Simulation summary

At the MS0 level, Ti2Ta5 (R-3m) shows a DOS within ~0.2 eV of E_F of 1.621 states/eV per atom.
At the PET-MAD-S 1.6 (machine-learned potential) level, Zr4ZnCd (P4/nmm) shows an E_form of -0.2 eV/atom.
According to DFT-PBEsol, AuSn4InSb4 (P2) (at 4.5 GPa) has a DOS within ~0.2 eV of E_F of 0.477 states/eV per atom.
According to HISS, CaCoF6 (R-3m) (on the lattice of BaCoF6) has a magnetization M of 0.6 μB per atom.
According to DFT-r2SCAN, Au2CdZn (I4/mmm) (remark: doubtful) has an a of 4.521 Å and a lattice constant c of 6.800 Å.
According to DFT-r2SCAN, FePtF6 (R-3) has an E_form of -1.9 eV/atom.
At the HSE06+D3 level, C4Cl4S3 (P-1) (+0.75% biaxial strain in the (001) plane) shows a calculated direct band gap of 3.341 eV, a total energy per atom referenced to zero strain of 0.013 meV per atom and a half-trace of the in-plane stress tensor (compression negative) of 0.104 GPa.
According to SOGGA11, ZnIn2SnN4 (Pm) has a wavenumber of the lowest-lying optical phonon at the Brillouin zone centre (negative if imaginary) of 70.21 cm-1.
At the DFT-PBEsol level, MnPt2Li (Fm-3m) (remark: not the ground state) shows a DOS within ~0.2 eV of E_F of 0.383 states/eV per atom, a Fermi velocity averaged over the Fermi surface of 3.819 10⁵ m/s, a spin polarization P close to the Fermi level of 35.06 %, a G_Hill of 62.73 GPa, a Hill Young's modulus E_H of 166.0 GPa and a C11 of 197.0 GPa.
At the WC level, Ni4ZnO8 (R-3m) shows a magnetization M of 0.1 μB per atom.
At the SOGGA level, Sc3CuO (Cmcm) (at 3 GPa) shows a DOS within ~0.2 eV of E_F of 0.863 states/eV per atom.
At the HSE03 level, TiCu3 (Pm-3m) (remark: doubtful) shows a wavenumber of the lowest-lying optical phonon at the Brillouin zone centre (negative if imaginary) of 113.2 cm-1.
According to DFT-r2SCAN, W5Ag3 (Cmm2) has a volume per atom of 16 Å³/atom.
At the DFT-PBEsol level, CuAl8 (I4/mmm) (+2% biaxial strain in the (001) plane, other dimensions held) (remark: doubtful) shows a total energy per atom referenced to zero strain of 8.352 meV per atom.
According to DFT-HSE06, CaMnAlIn2 (P4/mmm) (remark: not the ground state; doubtful) has a DOS within ~0.2 eV of E_F of 0.162 states/eV per atom.
According to MACE-MPA-0 (machine-learned potential), silver aluminium telluride (AgAlTe2) (Amm2) has a B_0 of 33 GPa.